Simulation summary

[HSE06 (partly with r2SCAN force constants) + T-matrix and Boltzmann transport] cubic BN, W_i defect, electrically neutral, 1x10^20 defects/cc (remark: the same calculation in r2SCAN missed its lab check; from a small supercell, whose images affect the defect strongly): avg. phonon-defect relaxation rate 1/τ_def (f = 3 THz) = 13 ns⁻¹, avg. phonon-defect relaxation rate 1/τ_def (f = 4 THz) = 110 ns⁻¹, avg. phonon-defect relaxation rate 1/τ_def (f = 6 THz) = 730 ns⁻¹, avg. phonon-defect relaxation rate 1/τ_def (f = 8 THz) = 380 ns⁻¹, avg. phonon-defect relaxation rate 1/τ_def (f = 12 THz) = 360 ns⁻¹, avg. phonon-defect relaxation rate 1/τ_def (f = 16 THz) = 290 ns⁻¹
[DFT-PBEsol] potassium- and Ta-codoped perovskite CaTiO3 (4 K for Ca, 4 Ta for Ti, 8 f.u.), single quasi-random supercell, zero stress (remark: not checked against measurements; the perovskite cell's tilts and polarity may come from its cation order): energy of formation from the perovskites, 0.5 CaTiO3 + 0.5 KTaO3 = 171.9 meV per formula unit
[rev-vdW-DF2] reaction Al(N(CH3)2)2F* → Al(N(CH3)2)F* + N(CH3)2* on Al-terminated D023-ZrAl3(110) (remark: this method missed its lab check): activation barrier relative to the adsorbed reactant = 0.82 eV, TS energy vs. gas-phase reactant = -2.28 eV
[LAK on r2SCAN geometries] gallium zinc oxide (amorphous, 5 Ga per 1 Zn), O atom (bonded to 3 Ga at 1.84 to 1.99 Å), defect-free, melt-quenched sample 7 (remark: such values missed their lab check; a learned potential made the glass): ¹⁷O quadrupolar coupling constant C_Q = 4.79 MHz
[r2SCAN+rVV10 on rescaled rev-vdW-DF2 geometries] Nb in place of one Si atom in the top plane of the Si-terminated IrSi(011) surface, axes b < a < c (remark: the same calculation in rev-vdW-DF2 missed its lab check on pure metals): formation energy of substitutional Nb on the Si site (referenced to the elemental solids) = 1.29 eV
[DD-r2SCAN] rutile GeO2 (P4_2/mnm), Ni_Ge defect, M_tot = 1 μ_B at q = -1, M_tot = 2 μ_B at q = -2 (remark: a lower electronic state was found; such values missed their lab check): reorganization energy in charge state -1, from the optimized geometry of charge state -2 = 1.06 eV, Huang–Rhys S of the final charge state -1 after a vertical transition at the geometry of charge state -2 = 14, effective phonon frequency ħΩ for charge state -1 in the -1/-2 configuration coordinate diagram = 68 meV, reorganization energy in charge state -2, from the optimized geometry of charge state -1 = 1.15 eV, Huang–Rhys S of the final charge state -2 after a vertical transition at the geometry of charge state -1 = 16, effective phonon frequency ħΩ for charge state -2 in the -1/-2 configuration coordinate diagram = 67 meV
[HISS] ZB GaAs, nearest-neighbor Vac_As–Se_As pair, M_tot = 1 μ_B at q = +1, M_tot = 0 μ_B at q = 0 (remark: one charge is never the lowest (negative U); one vibration describes it poorly; from an extrapolated curve; such barriers missed their lab check, and real ones can be far lower): hole capture barrier E_b (classical, CCD, initial charge state q = 0) = 0.00 eV, Marcus activation energy for hole capture by the defect in charge state 0 = 0.00 eV
[DFT-r2SCAN] GaSb (F-43m), in shear on (110) along [001], other stresses relaxed (remark: on a k-mesh that may miss the band edges): calculated band-gap energy under 17.5% shear deformation = 0.00 eV, calculated band-gap energy under 21% shear deformation = 0.00 eV, calculated band-gap energy under 24.5% shear deformation = 0.00 eV, calculated band-gap energy under 28% shear deformation = 0.00 eV, calculated band-gap energy under 29.5% shear deformation = 0.00 eV, calculated band-gap energy under 31.5% shear deformation = 0.00 eV
[PBEsol ΔSCF on r2SCAN geometries] zinc-blende InP, nearest-neighbor Si_In–Mg_In pair, charge 0, atom: Si with 4 P at 2.27 to 2.30 Å, part of the defect (remark: such values missed their lab check; one k-point can split like atoms by about 0.3 eV; the frozen core may make Si's shifts 10 to 20% too large): Si 2p core-level binding energy shift relative to substitutional Si on the In site in charge state +1 = -0.26 eV
[DFT-r2SCAN] amorphous In-Ga oxide (In:Ga = 1:5), Ga atom (bonded to 4 O; to 5 O without the defect; 2.22 Å from the defect) at an O vacancy holding one H (charge +1; as H on metal; the missing O was bonded to 3 Ga; nearest metals Ga at 1.9 Å, Ga at 2.2 Å, Ga at 2.5 Å, Ga at 3.4 Å and Ga at 3.4 Å) (remark: such values missed their lab check; a learned potential made the glass; includes a lasting rearrangement of the glass): C_Q (e²qQ/h) of ⁷¹Ga = -22.9 MHz, asymmetry parameter η of the electric field gradient tensor = 0.12
[harmonic transition-state theory on RPBE//rev-vdW-DF2] elementary reaction Ta(CH3O)3(NH2)* + H* → Ta(CH3O)2(NH2)* + CH3OH* on ε-TaN(10-11) with N termination (remark: a much lower path may exist; only an estimate, as no saddle converged): log10 of the forward rate constant in site⁻¹ s⁻¹ at 200 °C and unit coverages = -8.6, log10 of the forward rate constant in site⁻¹ s⁻¹ at 300 °C and unit coverages = -4.4, log10 of the forward rate constant in site⁻¹ s⁻¹ at 400 °C and unit coverages = -1.4, log10(k_rev/s⁻¹) at 300 °C, per site at unit coverages = 6.9
[PBEsol on HSE06 geometries] tetragonal SrTiO3 (I4/mcm), Rh_Ti defect, charge +1, spin 1, about C1 symmetry, nucleus: O with 1 Ti at 1.93 Å, 1 Rh at 1.99 Å and 2 Sr at 2.67 to 2.70 Å, 1.99 Å from the atom with the most spin (remark: some of the distortion may be the host's own): isotropic part of the ¹⁷O hyperfine tensor = -0.05 MHz, A_dip(¹⁷O) (A∥ = A_iso + 2A_dip) = -2.46 MHz, ¹⁷O C_Q = -4.98 MHz, net unpaired spin inside the atomic Voronoi polyhedron = 0.029 electrons
[DFT-r2SCAN] Al3Ti (I4/mmm), unsupported Ø 1.06 nm nanowire with [001] axial orientation, made, D022 structure, 48 atoms per repeat unit (Al36Ti12), 300 K, current along the wire axis, projected onto atomic spheres (remark: partly reconstructed from the ideal cut; magnetic here, unlike the bulk, perhaps spuriously; functionals differ widely on its moments; another spin state competes): proportion of the total ballistic conductance G_bal on atoms with reduced coordination = 73.0 %
[LAK on r2SCAN geometries] crystalline ZnTe (F-43m) containing 6.25 Br_Te impurities per hundred Te sites (1.1×10²¹ cm⁻³), non-SOC calculation, ordered array of charge-neutral dopants, undoped r2SCAN+rVV10 cell parameters (remark: the same calculation in HSE06 missed its lab check): Burstein–Moss shift ΔE_BM (undoped host, rigid bands, same electron concentration) = 0.635 eV, optical effective mass m*_opt from rigidly filling the undoped host's conduction band with as many electrons = 0.290 m0, unscreened plasma energy E_p for an equal density of conduction electrons in the frozen band structure of the undoped crystal = 2.30 eV
[DFT-r2SCAN] low quartz (SiO2), nearest-neighbor Sn_Si–S_O pair, lowest-energy structure taken separately for each charge (remark: the supercell may bias an open shell's anisotropy; not checked against measurements): lowest principal value of the elastic dipole tensor for q = -1, E_F = E_VBM (positive = expansive) = 6.4 eV, second-largest principal value of the elastic dipole tensor P_ij at q = -1 with the Fermi level at the valence band edge (positive sign for expansion) = 13.1 eV, highest elastic dipole principal value for the defect with charge -1, Fermi level at the top of the valence band (expansion positive) = 16.0 eV
[r2SCAN+rVV10] free-standing HfO2 slab (parent phase: polar orthorhombic Pca21, orientation: (100), cation layers: 6), polar axis c, unpassivated 1×2 cell, 1 Ce replacing Hf in a 51 Å² cell, dopants in the surface layer of cations (remark: this method missed its lab check; includes a lasting rearrangement of the host): Ce segregation energy relative to the film centre, negative when favourable = -1.009 eV per Ce
[PBEsol on HSE06 geometries] monoclinic ZrO2 (P2_1/c), nearest-neighbor Mg_Zr–Cl_O pair, charge state 0, total spin 1/2, O site with CN = 3 (avg. O–Zr 2.09 Å), point group ≈ C1 (remark: this charge is never the stable one): total spin population on the Cl atoms = 0.13 electrons, total spin population on the Mg atoms = 0.00 electrons, total spin population on the O atoms = 0.89 electrons, total spin population on the Zr atoms = -0.02 electrons
[r2SCAN with half a core hole] indium gallium oxide (amorphous, 2 In per 1 Ga), O atom (neighbours In at 2.07 Å (which has 6 O), In at 2.09 Å (6 O), In at 2.13 Å (6 O)), defect-free, melt-quenched sample 7, broadened by 1 eV, energy scale aligned to the experimental peak of ZnO (remark: not checked against measurements; a learned potential made the glass): O K-edge absorption cross section at the 1st of 4 peaks = 0.90 Mb, oxygen K-edge photoabsorption cross section at peak 2 of 4 = 0.83 Mb, O K-edge absorption cross section at the 3rd of 4 peaks = 0.79 Mb, photoabsorption cross-section σ at O K-edge peak 4 of 4 = 0.56 Mb
[binary-encounter-Bethe (BEB) theory on G0W0 levels//ωB97X-D3(BJ)] gaseous MoF3Cl, name: chlorotrifluoromolybdenum (remark: not checked against measurements): electron-impact ionization rate constant (Maxwellian EEDF, T_e = 2 eV) = 1.4e-16 m³/s, electron-impact ionization rate constant (Maxwellian EEDF, T_e = 3 eV) = 1.3e-15 m³/s, electron-impact ionization rate constant (Maxwellian EEDF, T_e = 5 eV) = 1e-14 m³/s, electron-impact ionization rate constant (Maxwellian EEDF, T_e = 10 eV) = 6.2e-14 m³/s
[rev-vdW-DF2] bare CoSi2(111), ending in a Si-Co-Si trilayer, ordered monolayer of the carboxylic acid C13H26O2 (R-COOH → RCOO* + ½ H2, R = dodecyl), 5.47 molecules per nm², 2 per cell (remark: not checked against measurements; includes a rearrangement of the surface): grafting energy per molecule from the vapour onto the ungrafted surface (favourable when negative) = -1.28 eV, SAM formation energy per area vs the unfunctionalized surface and gas-phase precursor (favorable when negative) = -7.0 eV/nm²
[r2SCAN+rVV10] Si(100)-(2×1), with one H on each dimer atom, reaction Si-H* + SiH(NMe2)3 → Si-NMe2* + SiH2(NMe2)2 (ligand's swap with surface hydrogen), 1.18 nm² cell (remark: its k-points omit Γ, so the gap may be too wide): E_HOMO − E_vac of the slab before the reaction step = -5.26 eV, energy of the slab's lowest unoccupied state relative to the vacuum level before reaction = -3.56 eV, vacuum-referenced highest occupied level of the reacted slab once any volatile product has desorbed = -4.89 eV, post-reaction slab LUMO (vs. vacuum, any volatile product removed) = -3.29 eV
[RPBE on r2SCAN+rVV10 geometries] (111)-oriented polar orthorhombic HfO2 (space group Pca2_1) between short-circuited (0001)-oriented ruthenium electrodes, 6 cation planes thick, hcp Ru strained to fit the film, abrupt single-domain model, polarization counted from cubic fluorite, with 1/2 H added for each outermost cation at its top interface, polarized away from the top interface (remark: not checked against measurements; includes any change in the interface's reconstruction): uncorrected ΔE_H vs. stoichiometric interface and H2 (0 K) = -0.14 eV per H added
[r2SCAN-D4/SMD//B3LYP-D4] rupture of the Si–O bond of SiF3-OSi(OH)3 (a molecular model of SiO2) by F⁻-assisted water attack in aqueous medium, plus 3 explicit H2O, etchant conc. 1 M, proceeding associatively (remark: this method missed its lab check): G_rel of the product complex (25 °C, reference: infinitely separated reactants) = -26.7 kJ mol⁻¹
[ωB97M-V/SMD//B3LYP-D4] fifth transition state in the aqueous cleavage of the Ge-O bond of Ge(OH)F2-OSiH3 (a cluster model of SiGe's oxide) by H2O2 (keeping its O-O bond), 3 further explicit waters, etchant at 1 mol/L, associative path; at this point: Ge-O breaks: Ge-O Wiberg bond order (bond to the leaving group) = 0.09, IAO atomic charge at the Ge centre = 1.79 e, leaving-oxygen IAO charge = -0.88 e